α-quartz SiO<sub>2</sub> (#154), complex formed by Sn on the Si site and C on the O site, charge +1, spin 1/2, about C1 symmetry, nucleus: Sn with 2 O at 1.97 to 2.30 Å, part of the defect, 3.03 Å from the atom with the most spin; DFT-HSE06 (remark: this charge is never the stable one); net spin on the atom (in its Voronoi cell): 0.021 electrons; net s spin on the atom (in its PAW sphere): 0.003 electrons; net p spin on the atom (in its PAW sphere): 0.018 electrons